Calculated properties

According to harmonic transition-state theory on rev-vdW-DF2, the reaction CH3O* → CH3* + O* on Si-terminated tetragonal WSi2(112) (remark: this method missed its lab check on barriers; the surface itself rearranges) has a log10 of the forward rate constant in s⁻¹ (200 °C) of -6.5, a log10 of the forward rate constant in s⁻¹ (300 °C) of -3.0, a log10 of the forward rate constant in s⁻¹ (400 °C) of -0.4 and a log10 of the backward rate constant in s⁻¹ (300 °C, per site at unit coverages) of -11.8.

At the ωB97X-D3(BJ) level, the [WCl$_5$···Si(OCH$_3$)(OSiH$_3$)$_3$]‡ transition state on the gas-phase pathway to W(CH$_3$O)Cl$_4$ + SiCl(OSiH$_3$)$_3$ (doublet path; second reactant: a molecular model of a methoxy group; surface modeled: silica) shows a Si-Cl distance (forming bond) of 2.35 Å and a Si-Cl Mayer bond order (forming bond) of 0.60.

At the LAK on r2SCAN geometries level, a Zn atom (neighbours O at 1.93, 1.98, 2.07 and 2.09 Å; H at 1.83 Å; nearest metal Ga at 2.84 Å; 1.83 Å from the defect) at interstitial H (charge 0; as H on metal; nearest metals Zn at 1.8 Å, Zn at 1.8 Å, Ga at 2.9 Å, Ga at 2.9 Å and Zn at 3.2 Å) in amorphous In-Ga-Zn oxide (In:Ga:Zn = 1:3:6) (remark: a learned potential made the glass; the structure isn't a minimum in HSE06; the isotropic part lacks core polarization; this form is never the stable one in HSE06) shows an isotropic ⁶⁷Zn hyperfine coupling of -43.4 MHz, a principal ⁶⁷Zn hyperfine value (smallest in size) of -31.4 MHz, a principal ⁶⁷Zn hyperfine value (middle in size) of -46.0 MHz and a principal ⁶⁷Zn hyperfine value (largest in size) of -52.7 MHz.

At the scalar-relativistic r2SCAN level, the Li–F pair (neutral atoms, isolated) (lowest electronic state found, the interaction energy over the bare nuclei's repulsion) (remark: not checked against measurements) shows a screening function (1.2 Å apart) of -0.0115.

At the RPBE//rev-vdW-DF2 level, the carbon-depositing step CCCCC* → CCCC* + C* on aluminum-terminated Al$_3$Ti(110) shows an activation barrier from the adsorbed reactant of 1.22 eV.

At the PBEsol on r2SCAN+rVV10 geometries level, perovskite-structured CaTiO$_3$ ((001) film clamped to the lattice of SrVO3, space group P21/m, pseudocubic axes a ≤ b) (remark: not checked against measurements) shows a mean Born effective charge of Ca along a of 2.42 e, a mean Born effective charge of Ca along b of 2.45 e, a mean Born effective charge of Ca along c of 2.45 e, a mean Born effective charge of Ti along a of 7.00 e, a mean Born effective charge of Ti along b of 6.97 e and a mean Born effective charge of Ti along c of 7.00 e.

At the ωB97M-V/SMD//B3LYP-D4 level, the breaking of the Si-N bond in a cluster model of SiBN, Si(NH$_2$)$_3$-NHBH$_2$, on reaction with F⁻ in the aqueous phase (3 further explicit waters, etchant at 1 mol/L, associative path) (remark: this method missed its lab check; ωB97M-V's Si-N barriers are far below those from measured etch rates) shows a Gibbs energy barrier at 25 °C (largest rise from the reactants or any minimum reached first) of 114.9 kJ/mol, a log10 of the Eyring rate per bond in s⁻¹ (25 °C, 1 mol/L of etchant) of -7.3 and a log10 of the second-order Eyring rate constant per bond in L mol⁻¹ s⁻¹ (25 °C, dilute limit) of -7.3.

According to optB88-vdW//rev-vdW-DF2, CH$_2$C(CH$_2$)CO(a) → CH$_2$CCH$_2$(a) + CO(a) on the ruthenium (10-11) surface (remark: not checked against measurements) has a reaction energy (each species adsorbed separately) of -0.55 eV.

According to B2GP-PLYP-D3(BJ)//ωB97X-D3(BJ), the gas-phase dissociative electron attachment e⁻ + ZrOI → ZrO⁻ + I (remark: not checked against measurements) has a thermochemical threshold energy at 0 K of 2.44 eV.

At the transition-state theory on optB88-vdW//r2SCAN+rVV10 (no better than guessing on published processes) level, the initial uptake of (2,4-dimethylpentadienyl)(ethylcyclopentadienyl)ruthenium after the inhibitor 3-hexyne (100 Pa; a full layer wherever it stays) on clean Ru(0001) surface versus an a-SiO$_2$ surface with 4.1 OH groups per nm² (precursor at 10 Pa) (remark: r2SCAN+rVV10 missed its lab check on sticking probabilities; first steps on ideal surfaces, not a film's selectivity; one patch of a glass that a learned potential made; the limits are for a further step that takes 1 s or no time; the slab has a lower form; this approach missed its lab check on selectivity; uptake on Ru(0001) is rough; uptake on SiO2 is rough) shows a lower limit of log10 of the uptake rate on Ru(0001) over that on SiO2 (150 °C) of -22.4 and a upper limit of log10 of the uptake rate on Ru(0001) over that on SiO2 (150 °C) of -18.1.

According to ωB97M-V/SMD//B3LYP-D4, Si–N bond rupture upon HF attack on the silicon nitride model compound Si(NH$_2$)$_3$-NHSiH$_3$ in aqueous media (3 further explicit waters, etchant at 1 mol/L, associative path) (remark: this method missed its lab check) has an electronic energy of the third intermediate relative to the separated reactants (adduct) of -79.4 kJ/mol, an electronic energy of the fourth transition state relative to the separated reactants (Si-N breaks) of -69.7 kJ/mol and an electronic energy of the product complex relative to the separated reactants of -143.1 kJ/mol.

At the r2SCAN+rVV10//rev-vdW-DF2 level, the reaction MoF$_5$(g) + 5/2 H$_2$O(g) → Mo(s) + 5/4 O$_2$(g) + 5 HF(g), per Mo atom deposited (remark: this method missed its lab check, putting depositions too far uphill) shows an electronic reaction energy of 7.06 eV, a reaction free energy with each gas at 1 bar (200 °C) of 5.34 eV, a reaction free energy with each gas at 1 bar (300 °C) of 5.01 eV and a reaction free energy with each gas at 1 bar (400 °C) of 4.68 eV.

At the RPBE on rescaled rev-vdW-DF2 geometries level, Mg in place of one Ir atom 1.8 Å below the Ir(100) surface (remark: the same calculation in rev-vdW-DF2 missed its lab check on pure metals; the real surface reconstructs, unlike this one) shows a substitution energy (Mg taken from solid Mg, Ir returned to solid Ir) of -0.62 eV and a segregation energy (from the like site 3.8 Å deep, negative if this site is favored) of -0.07 eV.

According to PBE0-D3(BJ)//ωB97X-D3(BJ), the gas-phase dissociative electron attachment e⁻ + TiCl(OMe) → Ti(OMe)⁻ + Cl (remark: not checked against measurements) has a thermochemical threshold energy at 0 K of 4.60 eV.

At the transition-state theory on r2SCAN+rVV10 level, the reaction C4H10O3P* + H2O → BuPO3H2 + OH* at a full inhibitor layer of butylphosphonic acid (bound by BuPO3H2 → PC4H10O3* + ½ H2; 5.4 per nm²) on bare copper(111) (1.48 nm² cell, gas at 10 Pa) (remark: this method missed its lab check on layers' densities and losses; includes a rearrangement of the surface; other bonds change too) shows a log10 of the net rate per site in s⁻¹, ignoring competing reactions (150 °C) of -11.0, a log10 of the net rate per site in s⁻¹, ignoring competing reactions (250 °C) of -7.2, a log10 of the net rate per site in s⁻¹, ignoring competing reactions (350 °C) of -4.6 and a log10 of the net rate per site in s⁻¹, ignoring competing reactions (450 °C) of -3.1.

According to rev-vdW-DF2, an ordered monolayer of the thiol C2H6S (R-SH → RS* + H*, R = ethyl, H* on a surface anion) on clean TiO$_2$ anatase (101) (2.58 molecules per nm², 1 per cell) (remark: this kind of calculation missed its lab check; such changes were mostly too negative; protons moved, so the layer isn't quite the equation's product) has a change in work function on coating (the step in the vacuum level, with no band bending) of -1.32 eV.

According to DLPNO-CCSD(T)/CBS//B3LYP-D4 plus ωB97M-V/SMD solvation with no outer waters, the aqueous ligand exchange reaction [SiO$_2$(OH)$_2$]²⁻ + C$_2$H$_4$O$_2$ → [SiO$_2$(C$_2$H$_3$O$_2$)(OH)]²⁻ + H$_2$O (ligand, in any protonation state: acetate) (remark: not checked against measurements, and ωB97M-V/SMD's mean absolute error on binding constants is 8.1 log units) has a log10 of the equilibrium constant at 25 °C of -0.2.

According to ωB97M-V without VV10//ωB97X-D3(BJ), gaseous S3 (name: trisulfur) has a dipole moment of 0.56 D.

At the PBE0-D3(BJ)/SMD//B3LYP-D4 level, the aqueous oxidation of the Ge-Ge bond of GeHF2-GeH3 (a cluster model of germanium) by HO2⁻ (3 further explicit waters, etchant at 1 mol/L, multistep oxidation) (remark: this method missed its lab check; ωB97M-V's barriers for Ge and SiGe are far above those from measured etch rates) shows a Gibbs energy barrier at 25 °C (largest rise from the reactants or any minimum reached first, even off the path) of 79.3 kJ/mol and a log10 of the Eyring rate per bond in s⁻¹ (25 °C, 1 mol/L of etchant) of -1.1.

According to ωB97M-V//r2SCAN+rVV10, the reaction Al(acnac)* + 2 F* → Al vacancy + AlF2(acnac)(g) (acnac = 4-iminopent-2-en-2-olate) at a top Al atom (originally bonded to 5 F) on α-AlF$_3$(01-12) at its fivefold-coordinated site (1.92 nm² cell) (remark: not checked against measurements) has a desorption energy of the etch product of 5.53 eV.

At the r2SCAN level, the intrinsic stacking fault on (111) in SiC [F-43m] (with 2×10²⁰ free holes per cm³) (remark: not checked against measurements) shows a fault energy of 13.9 mJ/m².

At the r2SCAN+rVV10 with PBEsol's Born charges and ε∞ level, an anatase cell of 8 TiO$_2$ units with gallium replacing 1 of the titanium atoms and 1 H in the interstices (lowest arrangement found, stress-free, space group P1, the ideal anatase cell's axes a ≤ b, single domain at 0 K and fixed strain) (remark: this method missed its lab check) shows a lowest principal static permittivity of 23.2, a middle principal static permittivity of 49.2 and a highest principal static permittivity of 54.3.

According to ωB97M-V/C-PCM//B3LYP-D4 with no outer waters, the aqueous complexation of [Ru(H$_2$O)$_6$]³⁺ with the dianion C$_7$H$_3$NO$_4$²⁻ yielding [Ru(C$_7$H$_3$NO$_4$)(H$_2$O)$_3$]⁺ plus 3 H$_2$O (ligand, in any protonation state: dipicolinate) (remark: the same calculation in ωB97M-V/SMD missed its lab check) has a log10 of the binding constant at 25 °C of 52.1.

At the PBEsol ΔSCF on HSE06 geometries level, a Hf atom (bonded to 7 O at 2.05 to 2.27 Å; 2.7 Å from the defect's centre; 4.0 Å into the orthorhombic Hf0.5Zr0.5O2 from the interface) at interstitial H (charge +1; 4.0 Å into the orthorhombic Hf0.5Zr0.5O2 from the interface) in a stack of orthorhombic Hf0.5Zr0.5O2(100) on amorphous SiO2 (remark: atoms' shifts narrowly missed their lab check; one small model of the interface; the alloy is an ordered stand-in; the frozen core made Hf's shifts 21% too large in test molecules) shows a core-level Hf 4f binding-energy shift (relative to the same atom without the defect) of 0.18 eV, an initial-state part of the Hf 4f shift (relative to the same atom without the defect) of 0.19 eV and a final-state (screening) part of the Hf 4f shift (relative to the same atom without the defect) of -0.01 eV.